{"compound": "bare (110)-oriented molybdenum surface", "system": "Ti atom (bonded to 4 Br, and to 4 Mo of the surface) of intact adsorbed TiBr4, surface coverage 0.89 nm⁻²", "method": "r2SCAN+rVV10", "remark": "partly dissociated, with a bond stretched by over 18%; at best metastable, as a reacted form is lower", "d_min(Ti–Br) [Å]": 2.61, "maximum Ti–Br bond length [Å]": 2.90, "minimum Ti–Mo bond distance to the substrate [Å]": 2.51, "longest Ti–Mo(surf) bond length [Å]": 3.25, "height along the surface normal, measured from the adsorbate-free slab's topmost heavy atom [Å]": 2.0}